Simulation summary

compound & space group & case & method & remark & highest optical phonon frequency at Γ [1/cm] \\
\hline
cubic VPd$_3$Se$_4$ & #215 & in the VNi$_3$Se$_4$ lattice & r²SCAN & without LO-TO splitting & 287 \\
cubic TaCr & #221 & - & LDA & without LO-TO splitting & 265 \\
cubic TaRu$_3$B & #221 & - & SevenNet-0 (machine-learned potential) & without LO-TO splitting & 514 \\
orthorhombic YNi$_3$Zn$_2$ & #65 & - & PBEsol & without LO-TO splitting & 310 \\